{"formula": "Hf2ZrS2Se4", "sg": "Cm", "xc": "DFT-LDA", "remark": "doubtful: it includes the strain energy of another functional's geometry", "energy of formation [eV/atom]": -1.45}
{"formula": "monoclinic GeHfN8Si3Sn", "sg": "Pm, No. 6", "xc": "MACE-MPA-0 (machine-learned potential)", "energy of formation [eV/atom]": -0.69}